With r²SCAN, we obtain for Sc₆Rh₂In(1 0 1) surface (No. 71) a surface energy per unit area of 1.35 J m⁻².
With r2SCAN+rVV10, we obtain for AgHg2GaTe4 (I-42m) a calculated direct band gap of 0.17 eV.